Computed values

As measured, unstrained AlP (F-43m) has a zone-centre TO phonon of 54.6 meV (300 K).
Task: estimate the r²SCAN result for zinc-blende aluminum phosphide (F-43m) (uniaxial strain ε = +1.6% along [110]) (remark: without LO-TO splitting).
Answer: highest-frequency Γ mode without LO–TO splitting 438 cm^-1